* N<sub>3</sub>O<sub>9</sub>Rh [#167]: HSE ΔH<sub>f</sub> -0.33 eV/atom
* Ba7Gd3Y3PtTe12 [R3]: r²SCAN ΔH<sub>f</sub> -1.79 eV/atom
* platinum oxide (PtO) [#131]: r²SCAN ΔH<sub>f</sub> -0.40 eV/atom [expt.: formation enthalpy -71.2 kJ/mol (298 K)]
* nickel zirconium nitride (NiZrN<sub>2</sub>) [#166]: r²SCAN ΔH<sub>f</sub> -0.94 eV/atom
* aluminum tin silicide (Al<sub>2</sub>SnSi<sub>2</sub>) [#164]: r²SCAN ΔH<sub>f</sub> 0.19 eV/atom
* LiLa3HfTiO9 [P3c1]: r²SCAN ΔH<sub>f</sub> -3.54 eV/atom
* CO<sub>2</sub> [#5]: optB86b-vdW ΔH<sub>f</sub> -1.13 eV/atom
* nickel cobalt molybdenum sulfide (NiCoMoS<sub>4</sub>) [#6]: r2SCAN+rVV10 ΔH<sub>f</sub> -0.54 eV/atom
* intermetallic CrAuAl<sub>2</sub> [#160]: r²SCAN ΔH<sub>f</sub> -0.34 eV/atom
* yttrium silicide (Y<sub>2</sub>Si<sub>5</sub>) [#63], spin-unpolarized: r²SCAN ΔH<sub>f</sub> -0.49 eV/atom
* Fe2IrBe [P4/nmm]: r²SCAN ΔH<sub>f</sub> -0.17 eV/atom
* CaNi5N4 [P-1]: r²SCAN ΔH<sub>f</sub> -0.15 eV/atom